Computed values

Formula & Space group & Case & Theory & Result \\
\hline
SnSi & F-43m & - & RPBE & arithmetic mean of the Voigt and Reuss shear moduli 36.74 GPa; VRH-averaged elastic modulus E 89.15 GPa; Poisson's ratio (Voigt–Reuss–Hill average) 0.213; longitudinal sound velocity vl (polycrystalline) 4.863 km s⁻¹; transverse acoustic velocity vT in polycrystalline form 2.936 km s⁻¹; Debye temperature from elastic constants 316.0 K \\
monoclinic cobalt diphosphide & P2₁/c & (010) slab, slab thickness = 8.3 Å & r2SCAN+rVV10 & surface formation energy 2.07 J m-2 \\
monoclinic Hf₅NbN₆ & C2/m & - & SevenNet-0 (machine-learned potential) & bulk elastic modulus 300 GPa \\
orthorhombic BeZn₂S₂Te & Imm2 & (010) slab, slab thickness = 5.9 Å & r2SCAN meta-GGA & electron affinity (EA) 3.80 eV \\
trigonal GaAlSb₂ & P3m1 & (112̄0) slab, slab thickness = 6.6 Å & DFT (PBE) & surface formation energy 0.46 J m-2 \\
tetragonal BaMnAu₂ & P4/mmm & (110) slab, slab thickness = 4.9 Å & RPBE & magnetic moment per atom 1.19 μB/atom \\
orthorhombic HfTaSi & Fmmm & Nb replacing Ta, Nb doping level: 8.33% & DFT (PBE) & unit-cell parameter a 5.157 Å; b-axis lattice constant 8.827 Å; c 9.119 Å; mean dopant–neighbour distance over the 15 closest atoms 3.096 Å; ΔV_atom/V_atom 0.065 % \\
TiSTe & P3m1 & neutral Te-on-Ti antisite, 27-atom cell & DFT-LDA & electronic density of states near the Fermi level (within about 0.4 eV) 0.453 states/eV per atom \\